[BLYP] nine-layer rhombohedral BaRuO₃: Ru spin magnetic moment ms = 0.73 Bohr magnetons
[MS2] rutile-type RuO₂: Ru spin magnetic moment ms = 0.00 Bohr magnetons